Calculated properties

| Formula | Space group | Functional | Result |
|---|---|---|---|
| Mn3Nb2Si | P63/mmc, no. 194 | r²SCAN | absolute value of eQV_zz/h at the manganese nucleus 33.4 MHz; highest zero-field quadrupole resonance frequency of the Mn nuclei 9.78 MHz; Si-site V_zz -3.14 ×10²¹ V/m²; quadrupole asymmetry parameter for silicon 0.00 |
| Rb2K2HgBi2 | R-3m | r2SCAN+rVV10 | absolute value of eQV_zz/h at the potassium nucleus 1.28 MHz; highest zero-field quadrupole resonance frequency of the K nuclei 0.639 MHz; Bi-site V_zz 59.0 ×10²¹ V/m²; quadrupole asymmetry parameter for bismuth 0.00; absolute value of eQV_zz/h at the bismuth nucleus 602 MHz; highest zero-field quadrupole resonance frequency of the Bi nuclei 100 MHz |
| Ra2CdRuO6 | Fm-3m | r²SCAN | absolute value of eQV_zz/h at the ruthenium nucleus 76.9 MHz; highest zero-field quadrupole resonance frequency of the Ru nuclei 23.1 MHz; O-site V_zz 7.12 ×10²¹ V/m²; quadrupole asymmetry parameter for oxygen 0.34; absolute value of eQV_zz/h at the oxygen nucleus 4.40 MHz; highest zero-field quadrupole resonance frequency of the O nuclei 1.29 MHz |
| Cl6Ga2Zn | C2/c, no. 15 | r2SCAN+rVV10 | absolute value of eQV_zz/h at the gallium nucleus 52.1 MHz; highest zero-field quadrupole resonance frequency of the Ga nuclei 27.3 MHz |
| Ga2LaPtZn | Imm2, no. 44 | r²SCAN | absolute value of eQV_zz/h at the zinc nucleus 9.95 MHz; highest zero-field quadrupole resonance frequency of the Zn nuclei 2.95 MHz |
| GeSb2Sc6Se3 | C2/m, no. 12 | r²SCAN | absolute value of eQV_zz/h at the antimony nucleus 9.43 MHz; highest zero-field quadrupole resonance frequency of the Sb nuclei 2.83 MHz |
| Ga3Ti4Zn | Fmmm, no. 69 | r²SCAN | absolute value of eQV_zz/h at the zinc nucleus 14.8 MHz; highest zero-field quadrupole resonance frequency of the Zn nuclei 4.44 MHz |
| ordered Ba0.5Sr0.5PtSn2 | Amm2, no. 38 | r²SCAN | absolute value of eQV_zz/h at the strontium nucleus 31.9 MHz; highest zero-field quadrupole resonance frequency of the Sr nuclei 4.88 MHz |
| CaMgIn3 | I-4m2 | r²SCAN | absolute value of eQV_zz/h at the magnesium nucleus 4.45 MHz; highest zero-field quadrupole resonance frequency of the Mg nuclei 1.33 MHz |
| BaNi2O15Sc8 | Cmc21, no. 36 | r2SCAN+U | absolute value of eQV_zz/h at the nickel nucleus 3.68 MHz; highest zero-field quadrupole resonance frequency of the Ni nuclei 1.87 MHz |
| InNaSSe | I212121, no. 24 | r2SCAN+rVV10 | absolute value of eQV_zz/h at the sulfur nucleus 17.0 MHz; highest zero-field quadrupole resonance frequency of the S nuclei 9.32 MHz |
| K2Se4SnZn | I-42m, no. 121 | r2SCAN+rVV10 | absolute value of eQV_zz/h at the zinc nucleus 4.23 MHz; highest zero-field quadrupole resonance frequency of the Zn nuclei 1.27 MHz; Sn-site V_zz -3.65 ×10²¹ V/m²; quadrupole asymmetry parameter for tin 0.00; Se-site V_zz 28.9 ×10²¹ V/m²; quadrupole asymmetry parameter for selenium 0.62 |